DFT results

Q: What does GGA-PBEsol give for cubic AgScCs2H6 (Fm-3m)?
A: The electron effective mass is 1.15 electron masses.

Task: estimate the r²SCAN+SOC result for trigonal Zn2MgF6 (P-31m).
Answer: electron effective mass 0.50 electron masses

Q: What does mBEEF give for tetragonal Ir3Ca2As4 (P4mm)?
A: The volume is 19 Å³ per atom.

Q: What does HSE give for monoclinic Ru3Mg2O8 (C2/m) (remark: doubtful)?
A: The volume is 11 Å³ per atom.

Task: estimate the PET-OMAD-S (machine-learned potential) result for rhombohedral Hg3CdBe3S7 (R3m) (remark: without LO-TO splitting).
Answer: highest zone-center phonon 628 cm⁻¹

Task: estimate the r²SCAN result for trigonal Sc2CF2 (P-3m1) (remark: doubtful: it includes the strain energy of another functional's geometry).
Answer: formation energy -2.7 eV per atom

Q: What does MACE-MPA-0 (machine-learned potential) give for orthorhombic Al8Ni2PtIrAg4 (Fmm2)?
A: The formation energy is -0.4 eV per atom.

Q: What does PET-OMat-S (machine-learned potential) give for monoclinic FePtP2 (P2_1/m)?
A: The shear modulus (Hill average) is 49.90 GPa, the Young's modulus (Hill average) is 137.1 GPa, the Poisson's ratio (Hill average) is 0.373, the longitudinal speed of sound in a polycrystal is 5.038 km/s, the transverse speed of sound in a polycrystal is 2.265 km/s and the elastic Debye temperature is 320.6 K.

Q: What does r²SCAN+SOC give for orthorhombic PtRu3 (Imm2) (+1.5% shear strain between [100] and [010])?
A: The density of states within about 0.2 eV of the Fermi level is 1.041 states/eV per atom and the mean Fermi velocity is 3.861 10⁵ m/s.

Task: estimate the r²SCAN result for monoclinic VRh3As4 (Pm).
Answer: spin polarisation near the Fermi level -43.00 %, shear modulus (Hill average) 67.72 GPa, Young's modulus (Hill average) 176.8 GPa, largest spin moment on one atom 1.417 μB, Poisson's ratio (Hill average) 0.305 and longitudinal speed of sound in a polycrystal 5.264 km/s

Q: What does DFT-LDA give for rhombohedral Mn3CrTa2 (R-3m) (spins parallel)?
A: The density of states within about 0.2 eV of the Fermi level is 1.722 states/eV per atom and the largest spin moment on one atom is 0.004 μB.

Q: What does GGA-PBEsol give for monoclinic ScNaAs2O7 (C2) (+2% biaxial strain in the (001) plane)?
A: The energy relative to the unstrained cell is 3.758 meV/atom and the mean in-plane stress, positive in tension is 2.412 GPa.

Q: What does rVV10 give for trigonal MoTiNbTe6 (P3m1)?
A: The density of states within about 0.2 eV of the Fermi level is 0.535 states/eV per atom.

Task: estimate the r²SCAN result for monoclinic Ti3SrO7 (P2_1/m) (+2% uniaxial strain along [100]).
Answer: electron effective mass 1.64 electron masses

Q: What does r²SCAN give for rhombohedral ZnNi3O7 (R-3) (+2% biaxial strain in the (0001) plane, other dimensions held) (remark: doubtful)?
A: The hole mass (harmonic mean over directions) is 5.342 m_e.

Task: estimate the r²SCAN result for tetragonal MnZr2Mg2 (I4/mmm) (-1% uniaxial strain along [110]).
Answer: density of states within about 0.2 eV of the Fermi level 0.680 states/eV per atom

Q: What does GGA-PBEsol give for tetragonal PdCo2V4Mn (I4/mmm) (remark: without LO-TO splitting)?
A: The highest zone-center phonon is 333 cm⁻¹.

Task: estimate the GGA-PBEsol result for Lu2AlNbO7 (Cm) (remark: doubtful).
Answer: electron effective mass 2.69 electron masses

Task: estimate the BLYP result for V6Ga2C (I4/mmm) (remark: doubtful: it includes the strain energy of another functional's geometry).
Answer: formation energy -0.2 eV per atom

Q: What does SevenNet-l3i5 (machine-learned potential) give for tetragonal AuAg3Ti4Zr4 (I4mm) (remark: without LO-TO splitting)?
A: The highest zone-center phonon is 220 cm⁻¹.

Task: estimate the vdW-DF-cx result for hexagonal Sn2V (P6_422) (on the lattice of NbSn2).
Answer: density of states within about 0.2 eV of the Fermi level 0.719 states/eV per atom, spin polarisation near the Fermi level 24.85 % and largest spin moment on one atom 0.680 μB

Q: What does PET-MAD-S 1.6 (machine-learned potential) give for orthorhombic Cd4HgS3Se2 (Imm2)?
A: The formation energy is -0.7 eV per atom.

Q: What does GGA-PBEsol give for monoclinic Cu2SiSe3 (P2_1/c) (+0.75% biaxial strain in the (001) plane)?
A: The longest distance from Si to its first shell of neighbours is 2.345 Å and the strain normal to the (001) plane is -0.795 %.

Task: estimate the HSE03 result for triclinic Hg2Cd2Te3S (P1) (-1% uniaxial strain along [001]).
Answer: calculated smallest direct gap 0.558 eV

Q: What does GGA-PBEsol give for tetragonal Zn3TiZr2 (P4/mmm)?
A: The elastic constant C33 is 153.0 GPa, the elastic constant C44 is 86.24 GPa, the Poisson's ratio (Hill average) is 0.313, the longitudinal speed of sound in a polycrystal is 5.200 km/s, the transverse speed of sound in a polycrystal is 2.714 km/s and the elastic Debye temperature is 352.7 K.

Q: What does r²SCAN give for cubic Cu4AuY (F-43m)?
A: The density of states within about 0.2 eV of the Fermi level is 0.555 states/eV per atom, the shear modulus (Hill average) is 38.90 GPa, the Young's modulus (Hill average) is 106.2 GPa, the elastic constant C11 is 185.3 GPa, the elastic constant C12 is 103.3 GPa and the elastic constant C44 is 37.58 GPa.

Task: estimate the DFT-LDA result for ReTe2Cl12 (P-1) (+2.4% uniaxial strain along [001]).
Answer: magnetic moment 0.2 μB per atom

Task: estimate the r²SCAN+rVV10 result for trigonal Ti4ZrSe10 (P-3m1).
Answer: formation energy -1.3 eV per atom

Task: estimate the PBEsol+SOC result for orthorhombic VPbS3 (Cmc2_1) (spins ferromagnetic).
Answer: magnetic moment 0.2 μB per atom

Q: What does WC give for cubic SrMg (Pm-3m)?
A: The density of states within about 0.2 eV of the Fermi level is 0.909 states/eV per atom and the mean Fermi velocity is 4.665 10⁵ m/s.

Q: What does HSE give for monoclinic Ge2PbCl7F (Cm)?
A: The calculated band gap is 3.2 eV.

Task: estimate the GGA-PBEsol result for rhombohedral InTiF6 (R-3m) (remark: without LO-TO splitting).
Answer: highest zone-center phonon 604 cm⁻¹